## vacuum-separated ZrO2 (001) slab containing 6 cation planes and constructed from the non-centrosymmetric orthorhombic structure (space group Pca2_1), c as the polar axis, (1×2) cell, adsorbates: 2 OH⁻ (positive face) and 2 H⁺ (negative face), defects per 53 Å² cell: 2 Sm_Zr and 1 V_O, dopant site: outermost cation layer at the positive polar face
LDA on r²SCAN+rVV10 geometries results
remark: not checked against measurements; includes a lasting rearrangement of the host
Sm solution energy with bixbyite Sm2O3 as source and monoclinic ZrO2 as sink: -0.464 eV per Sm